inward transport of phosphorus atoms at the (100)-oriented copper surface, θ = 1.7 P atoms nm⁻², penetration from the preferred surface site to the preferred site 2.15–4.3 Å deep; RPBE on rescaled rev-vdW-DF2 geometries (remark: not checked against measurements; the saddle leads to a state with a displaced host atom); overall barrier (without zero-point energy) 2.92 eV
Si0.5Ge0.5(100)(2×1)-H with all dimer atoms singly H-terminated, reaction Si-H* + Sn(NMe2)4 → Si-Sn(NMe2)3* + HNMe2 (ligand exchange on a hydrogen-ended surface), A = 1.22 nm² per surface cell; r²SCAN+rVV10 (remark: not checked against measurements; includes a rearrangement after desorption; one random arrangement of the alloy; the saddle may be that of another motion); overall barrier (largest rise from any state to a later one, desorption included) 0.49 eV
fluorinated monoclinic ZrO2(-111), with 18.0 F per nm², ligand transfer F* + TiCl4 → Cl* + TiFCl3, which hands Cl to a top Zr atom (originally bonded to 5 F and 3 O; already with 2 Cl in place of as many F), 1.33 nm² cell; ωB97M-V//r²SCAN+rVV10 (remark: r2SCAN+rVV10 missed its lab check on barriers; a lower path may exist; other bonds change too; the ligand ends on another atom; the products lie above the transition state; the saddle covers only part of the step; the starting surface has a lower form; the surface is metastable, as it has a lower form); overall barrier (largest rise from any state to a later one, desorption included) 1.39 eV
Si(100)-(2×1), with one H on each dimer atom, reaction Si-H* + Al(acac)3 → Si-Al(acac)2* + Hacac (ligand exchange on a hydrogen-ended surface), 1.18 nm² cell; HSE06-D3(BJ)//r²SCAN+rVV10 with a ωB97M-V cluster correction (remark: not checked against measurements; crowded by its periodic images; includes a rearrangement after desorption); overall barrier (largest rise from any state to a later one, desorption included) 2.36 eV
outward O diffusion at the Mo/Si-terminated (110) facet of tetragonal MoSi2, 1.9 O atoms/nm², from the most stable subsurface site within 2.15 Å of the surface to the most stable surface site; r²SCAN+rVV10 on rescaled rev-vdW-DF2 geometries (remark: not checked against measurements; a host atom moved far off its site); overall barrier (without zero-point energy) 0.00 eV
outward diffusion of F at the Al/Ir-terminated IrAl(110) surface, the most weakly bound atom of an adsorbed layer of 5.9 F atoms/nm² (3 per cell), with the others left on the surface, from its most stable site up to 2.15 Å deep to that on the surface; BEEF-vdW on rescaled rev-vdW-DF2 geometries (remark: not checked against measurements; a whole plane shifted sideways, so it may depend on the slab's size; the saddle leads to a state with another adatom moved); overall barrier (without zero-point energy) 0.03 eV
hydroxylated α-Al2O3(0001), with 15.3 bridging OH per nm², reaction O-H* + O-Al(NMe2)2* → (O)2Al(NMe2)* + HNMe2 (later ligand exchange; following O-H* + Al(NMe2)3 → O-Al(NMe2)2* + HNMe2; the grafted Al is bonded to one O and one OH of the surface), 1.37 nm² cell; HSE06-D3(BJ)//r²SCAN+rVV10 (remark: r2SCAN+rVV10 missed its lab check on barriers; the path ends above the lowest product, and the step's own rise may be far lower); overall barrier (largest rise from any state to a later one, desorption included) 0.74 eV
F-covered amorphous HfO2 (6.7 F atoms/nm²), ligand transfer F* + AlCl(CH3)2 → CH3* + AlFCl(CH3), which hands CH3 to a top Hf atom (originally bonded to 5 F and 1 O), surface area of 1.19 nm² per cell; RPBE//r²SCAN+rVV10 (remark: r2SCAN+rVV10 missed its lab check on barriers; a more strongly bound state lies off this path; one patch of a glass that a learned potential made; the barrier may be largely the molecule's release from another site; the surface is metastable, as it has a lower form); overall barrier (largest rise from any state to a later one, desorption included) 1.12 eV
inward transport of nitrogen atoms at the (0001)-oriented titanium surface, 1.9 N nm⁻², initial state: lowest-energy site ≤ 2.15 Å deep, final state: lowest-energy site 2.15–4.3 Å deep; r²SCAN+rVV10 on rescaled rev-vdW-DF2 geometries (remark: the same calculation in rev-vdW-DF2 missed its lab check; magnetic, but relaxed without spin); overall barrier (without zero-point energy) 1.82 eV
bare (110) surface of rutile GeO2, etch step *OH + *OH → *O + H2O(g) (H2O forming from OH and a neighbouring OH; once the site has reacted with 2 HCl), simulation cell of 1.07 nm²; RPBE//r²SCAN+rVV10 (remark: not checked against measurements; a better way to the gas may need less; sensitive to the slab's thickness; the initial surface may have a lower form); overall barrier (largest rise from any state to a later one, desorption included) 1.96 eV
hydroxylated α-cristobalite SiO2(101) (4.9 OH/nm², single silanols), etch step (*O)2SiF2 + HCl(g) + NH3(g) → (*O)SiClF2 + *OH + NH3(g) (HCl breaking the Si-O back bond, with NH3 as the proton's relay; once the site has reacted with 1 HF), simulation cell of 1.63 nm²; rev-vdW-DF2//r²SCAN+rVV10 (remark: r2SCAN+rVV10 missed its lab check on barriers; a better way to the gas may need less; a higher saddle may lie on the way; a proton is already shared or passed in the adsorbed state; the saddle covers only a later part of the step); overall barrier (largest rise from any state to a later one, desorption included) 2.03 eV
N out-diffusion at the stepped Ir(211) surface, weakest-bound of 7 N adatoms per supercell (9.6 atoms/nm²), from its preferred site 2.15 to 4.3 Å below the surface to its preferred subsurface site in the top 2.15 Å, others still adsorbed; RPBE on rescaled rev-vdW-DF2 geometries (remark: not checked against measurements); overall barrier (without zero-point energy) 1.32 eV